Ru on Ga's site in zinc-blende GaP (F-43m) (charge -1, spin 1, about C3v symmetry, nucleus: Ru with 4 P at 2.27 to 2.32 Å, part of the defect and with the most spin) was studied in DD-PBE0 on HSE06 geometries (remark: transition-metal guests' couplings missed their lab check; the ground state is unsure; the orbital term is left out, and may be large), where its ¹⁰¹Ru isotropic hyperfine constant equals 28.6 MHz and its axial HFC constant b for Ru-101 (A_parallel = a + 2b) equals 16.3 MHz.
Within HSE06, Ru at an interstitial site in 4H-CSi (4H polytype, charge +1, spin 1/2, about Cs symmetry, nucleus: Ru with 6 Si at 2.14 to 2.63 Å and 6 C at 2.19 to 2.35 Å, part of the defect and with the most spin) (remark: transition-metal guests' couplings missed their lab check; the orbital term is left out, and may be large) is found to have a ¹⁰¹Ru isotropic hyperfine constant of 55.2 MHz and an axial HFC constant b for Ru-101 (A_parallel = a + 2b) of -26.2 MHz.